{"compound": "Zr2Ir3Ni3", "space_group": "Pmmm", "method": "vdW-DF3-opt2", "average DOS within approximately ±0.4 eV of the Fermi level [states/eV per atom]": 0.813}